[r²SCAN] GeSSe [P-3m1], point defect In_Ge (next to 6 Se), 12.5% In: electronic density of states near the Fermi level (within about 0.4 eV) = 0.193 states/eV per atom
[GGA-PBEsol] Ti6CP5 [P2/m]: electronic density of states near the Fermi level (within about 0.4 eV) = 0.552 states/eV per atom
[r2SCAN+rVV10] Al3NiPt [Cm], under -0.5% of biaxial strain in the (11-20) plane: electronic density of states near the Fermi level (within about 0.4 eV) = 0.218 states/eV per atom
[GGA-PBEsol] NaGe5 [P-421m]: electronic density of states near the Fermi level (within about 0.4 eV) = 0.200 states/eV per atom